Computed values

| Formula | Symmetry | Functional | Bulk elastic modulus [GPa] |
|---|---|---|---|
| In5SnSbAs2Te | P1, no. 1 | PET-OMat-S (machine-learned potential) | 37 |